Calculated properties

According to r2SCAN+rVV10, a freestanding HfO2 membrane with (-111) faces and 6 cation layers, derived from the monoclinic P21/c polymorph (2×1 cell, bare) (remark: not checked against measurements) has an average cation Bader charge in cation layer 1 from the surface (averaged over both surfaces) of 2.62 e, an average cation Bader charge in cation layer 2 from the surface (averaged over both surfaces) of 2.66 e and an average cation Bader charge in cation layer 3 from the surface (averaged over both surfaces) of 2.66 e.
According to r2SCAN+rVV10, a Pca2_1 Hf0.5Zr0.5O2 (111) slab in vacuum (5 cation layers) (polar axis c, Hf and Zr in alternate planes, 1×2 cell, with 1 × (F⁻ added on the positive face and O replaced by F on the negative face) per 91 Å² cell) (remark: not checked against measurements) has an average cation Bader charge in cation layer 1 (counted from the positive polar surface) of 2.65 e, an average cation Bader charge in cation layer 2 (counted from the positive polar surface) of 2.67 e, an average cation Bader charge in cation layer 3 (counted from the positive polar surface) of 2.68 e, an average cation Bader charge in cation layer 4 (counted from the positive polar surface) of 2.68 e and an average cation Bader charge in cation layer 5 (counted from the positive polar surface) of 2.65 e.
According to r2SCAN+rVV10, a free-standing (001) film of 2 cation layers cut from α-PbO2-type (Pbcn) TiO2 (indexed on a 4.5 × 5.5 × 4.9 Å cell, bare) (remark: not checked against measurements; the film left that phase as it relaxed, and what it became depends on the search) has an average cation Bader charge in cation layer 1 from the surface (averaged over both surfaces) of 2.28 e.
At the r2SCAN+rVV10 level, a Pca2_1 ZrO2 (101) slab in vacuum (6 cation layers) (polar axis c, with 3 H2O taken up on each face and 1 × (H⁺ taken off on the positive face and H⁺ added on the negative face) per 37 Å² cell) (remark: not checked against measurements) shows an average cation Bader charge in cation layer 1 (counted from the positive polar surface) of 2.68 e, an average cation Bader charge in cation layer 2 (counted from the positive polar surface) of 2.69 e, an average cation Bader charge in cation layer 3 (counted from the positive polar surface) of 2.68 e, an average cation Bader charge in cation layer 4 (counted from the positive polar surface) of 2.68 e, an average cation Bader charge in cation layer 5 (counted from the positive polar surface) of 2.68 e and an average cation Bader charge in cation layer 6 (counted from the positive polar surface) of 2.68 e.